First-principles data

an intermediate of the gas-phase ligand exchange Ta(CH3)3Cl2 + BH3 → TaH(CH3)2Cl2 + BH2CH3 (singlet, with both the old and the new bonds) was studied in PW6B95-D3(BJ)//ωB97X-D3(BJ) (remark: not checked against measurements), where its enthalpy at 298 K with respect to the infinitely separated reactants equals -86.2 kJ mol⁻¹.